Calculations on InGa (Cmcm) (on the lattice of InAl) with LAK yield a computed band gap of 0.00 eV.

With BEEF-vdW, we obtain for Rb2SbF5 (Cmcm) (remark: doubtful) a hole mass (harmonic mean over directions) of 7.987 m_e.

Calculations on Ca3SiO (Imma) (-1.2% uniaxial strain along [010]) with r2SCAN meta-GGA yield a longest distance from Ca to its first shell of neighbours of 2.361 Å and a mean transverse strain of 0.218 %.

With r2SCAN meta-GGA, we obtain for orthorhombic Be2HgSSe2 (Cmc21, No. 36) a hole mass (harmonic mean over directions) of 0.444 m_e.

With r2SCAN meta-GGA, we obtain for trigonal MgYAlSi2 (P3m1, No. 156) a density of 3.063 g/cm³, a mean distance to the nearest neighbour of 2.656 Å, a lattice constant a of 4.236 Å, a lattice constant c of 6.852 Å and a mean distance from the Si site to its 7 nearest neighbours of 2.758 Å.

Calculations on tetragonal DyYV2O8 (I-4m2, No. 119) with PBEsol+SOC yield a net magnetic moment of 0.41 μB per atom.

With r2SCAN meta-GGA, we obtain for monoclinic Ta2NbRu6Pt3 (C2/m, No. 12) (at a pressure of 8 GPa) a volume of 14.4 Å³ per atom.

With HSE06+BSE, we obtain for orthorhombic La2Y2O4TeSe (Amm2, No. 38) (remark: doubtful) a binding energy of the lowest direct exciton of 0.381 eV.

With PET-OMat-S (machine-learned potential), we obtain for rhombohedral InBiSe2 (R3m, No. 160) (remark: without LO-TO splitting) a highest zone-center phonon frequency of 146 cm⁻¹.

Calculations on monoclinic Ga3BAsSb2P (Pm, No. 6) with DFT-LDA yield a lowest optical phonon at the zone centre (negative if imaginary) of 44.82 cm⁻¹.

Calculations on rhombohedral Ra4AsP3H4 (R3m, No. 160) with PET-MAD-S 1.6 (machine-learned potential) yield an elastic Debye temperature of 153.1 K.

Calculations on SrMgAl4 (P6/mmm) with DFT (PBEsol) (remark: without LO-TO splitting) yield a highest zone-center phonon frequency of 319 cm⁻¹.

With DFT (PBEsol), we obtain for cubic Sr4In6O12Te (I-43m, No. 217) (remark: doubtful) a mean electronic relative permittivity of 3.601 and a long-wavelength refractive index (mean over directions) of 1.898.

With HSE06 hybrid DFT, we obtain for rhombohedral As3AlN4 (R3m, No. 160) a volume of 17.1 Å³ per atom.

With HSE06 hybrid DFT, we obtain for trigonal Rh2In2Sn (P-3m1, No. 164) (biaxial ε∥ = +1.5%, (0001) plane) a computed band gap of 0.00 eV.

Calculations on monoclinic Mg4GeTe3S2 (Cm, No. 8) with EV93 (remark: doubtful) yield a mean electronic relative permittivity of 18.35 and a long-wavelength refractive index (mean over directions) of 4.284.